{"formula": "triclinic Ba2CrN3", "sg": "#2", "case": "absolute temperature 600 K", "xc": "DFT (r2SCAN)", "heat-carrier mean free path (median) [nm]": 19, "median heat-carrier speed [km/s]": 2.5, "median phonon lifetime (heat-carrying modes) [ps]": 6.4}